r²SCAN+rVV10 predicts that Sr-substituted polar orthorhombic ZrO₂ with Sr on 6.25% of cation sites and 3.12% of the O sites vacant to compensate it ((001) film, 0% biaxial strain, Zr₃₀Sr₂O₆₂ SQS cell, single domain, axis 1 = long axis, axis 3 ∥ P (fluorite reference)) has an electronic (clamped-ion) part of the piezoelectric coefficient e33 of 0.55 C m⁻², an internal-relaxation part of the piezoelectric stress coefficient e33 of -2.14 C m⁻² and a C33 (clamped-ion) of 399 GPa.
PBE0-D3(BJ)/SMD//B3LYP-D4 with no outer waters predicts that the aqueous reaction of [Cu(H₂O)₄]⁺ with C₆H₁₅NO₃ to form [Cu(C₆H₁₅NO₃)(H₂O)]⁺ and 3 H₂O (ligand, in any protonation state: triethanolamine) (remark: the same calculation in ωB97M-V/SMD missed its lab check; the method's mean absolute error on like measurements is 8.8 log units) has a log K for binding at 25 °C of 8.2.
optB88-vdW//r²SCAN+rVV10 predicts that the reaction [C4H11N]* + MoO2Cl2 → [C4H11N]·MoO2Cl2 at a full inhibitor layer of butylamine (bound by BuNH2 → C4H11N*; 1.7 per nm²) on a-Si₃N₄ with an areal density of 4.3 per nm² for NH₂ and 4.3 per nm² for NH (in-plane cell area 1.16 nm²) (remark: not checked against measurements; an unconfirmed saddle; its edge-sharing tetrahedra may be unusually reactive; one patch of a glass that a learned potential made; the slab has a lower form) has a saddle-point energy relative to the isolated reactants of -1.15 eV and a barrier height measured from the adsorbed state of 0.70 eV.
ωB97M(2) with measured sublimation enthalpies and rev-vdW-DF2's formation energy of the solid gives the reaction Ru(C6H6)(chd)(g) + 3 [Al(N(CH3)2)3]2(g) → RuAl6(s) + chd(g) + C6H6(g) + 17/2 HN(CH3)2(g) + 19/2 CH3NCH2(g) + 1/2 H2(g) (chd: 1,3-cyclohexadiene) (remark: the same calculation in ωB97M-V missed its lab check) a ΔH_298K for the reaction of 19.89 eV.
harmonic transition-state theory on optB88-vdW//rev-vdW-DF2 predicts that the reaction Al(CH3CH(CH2)CH3)2(dmap)* → Al(CH3CH(CH2)CH3)2* + dmap* on Al-terminated θ-CuAl2(001) (dmap: 1-dimethylamino-2-propoxide) (remark: the same calculation in rev-vdW-DF2 missed its lab check on barriers; the barrier may be too low, as DFT didn't follow the whole path; DFT didn't follow the whole path) has a log10(k_f/s⁻¹) at 200 °C of 4.6, a log10(k_f/s⁻¹) at 300 °C of 6.1, a log10(k_f/s⁻¹) at 400 °C of 7.2, a log10 of the reverse reaction rate per site in s⁻¹ at unit coverages and 300 °C of 5.7 and a log10 of the reactive uptake coefficient per gas-surface collision at T = 300 °C of 0.0.
B2GP-PLYP-D3(BJ)//ωB97X-D3(BJ) gives the gas-phase ion-pair formation e⁻ + SnClI3 → SnI3⁺ + Cl⁻ + e⁻ (remark: not checked against measurements) a thermochemical threshold at 0 K of 7.45 eV.
RPBE ΔSCF on r²SCAN+rVV10 geometries gives a C atom (bonded to 2 F and C, and to Ti of the surface; one of 2 alike) of intact adsorbed hexafluorobutadiene on clean (100)-oriented TiN surface (0.86 nm⁻² coverage) (remark: its lab check passed, but had no case like this; partly dissociated, with a bond stretched by over 18%; at best metastable, as a reacted form is lower) an E_B(C 1s) (E_F = 0, calibrated to one experimental line) of 287.15 eV.
PBEsol on rescaled r²SCAN geometries gives a pair of substitutional W and S atoms on the Cu sublattice of cubic Cu (space group Fm3̄m) (108-site supercell, 3.96 Å apart, on lattice sites 3.57 Å apart, sharing no host neighbours) (remark: the same calculation in r2SCAN missed its lab check on indium's pairs in Cu and Ag; the interaction reaches far, so further shells and periodic images may matter) a binding energy E_b (positive values indicate an attractive interaction) of -0.152 eV.
rev-vdW-DF2 predicts that CH₂CCHCCH₂ on the Al/Rh-terminated (110) surface of RhAl has a shortest C-Rh distance (adsorbate C, surface Rh) of 2.20 angstrom, a shortest C-Al distance (adsorbate C, surface Al) of 2.00 angstrom and a carbon–carbon bond length in the adsorbate of 1.44 angstrom.
DD-PBE0 on r²SCAN geometries gives interstitial La in a-SiCN:H with 39 at.% H (charge state q = +1, arithmetic mean over cells) (remark: not checked against measurements; the glass is a bond-switching model; a lower path may be missing) a barrier to diffuse 10 Å from its lowest-energy site of 4.26 eV.
LAK on r²SCAN geometries predicts that an O atom (bonded to 2 In and 1 Ga at 1.81 to 2.10 Å) in amorphous form of InGaZnO₄ (defect-free, melt-quenched sample 8) (remark: such values missed their lab check; a learned potential made the glass) has a ¹⁷O quadrupolar coupling constant C_Q of 5.24 MHz.
ωB97X-D3(BJ) predicts that the gas-phase reaction Hf(CH3O)(MeCp)2(CH3) + SiH3NHSiH3 → Hf(N(SiH3)2)(CH3O)(MeCp)(CH3) + MeCpH (second reactant: a molecular model of an imide bridge; surface modeled: silicon nitride; MeCpH: 1-methylcyclopentadiene) has a Hf-N distance (new bond, first product) of 2.07 angstrom, a BO_Mayer(Hf–N) of the new bond in product 1 of 0.86, a Hirshfeld partial charge on the Hf atom of the first product of 0.67 e, a d(H–C) of the new bond in the second product of 1.11 angstrom and a second-product Mayer bond order for the newly created H–C bond of 0.92.